Ba2PtAu (Amm2) | r2SCAN | per-atom electron population of the occupied Ba(5p) states: 6.0 | centre of gravity of the occupied Ba 5p states with respect to the Fermi energy: -14.10 eV | per-atom electron population of the occupied Pt(5d) states: 9.5 | centre of gravity of the occupied Pt 5d states with respect to the Fermi energy: -2.53 eV | per-atom electron population of the occupied Au(5d) states: 9.8 | centre of gravity of the occupied Au 5d states with respect to the Fermi energy: -4.82 eV